formula, space group, method, modulus of the zinc nuclear quadrupole coupling e²Qq/h [MHz], highest Zn NQR frequency [MHz], EFG tensor eigenvalue Vzz for In [×10²¹ V/m²], EFG asymmetry parameter η at the In site, modulus of the indium nuclear quadrupole coupling e²Qq/h [MHz], highest In NQR frequency [MHz]
Zr₂Zn₂In intermetallic, "Cmmm, orthorhombic", DFT-r2SCAN, 8.75, 2.34, 10.3, 0.72, 193, 30.8